{"compound": "monoclinic Bi3SbS6(10-1) surface", "space_group": "#11", "method": "r2SCAN+rVV10", "surface energy per unit area [J m⁻²]": 0.34}
{"compound": "NaGeN", "space_group": "P63mc", "system": "(10-10) surface", "method": "DFT-r2SCAN", "surface energy per unit area [J m⁻²]": 0.96}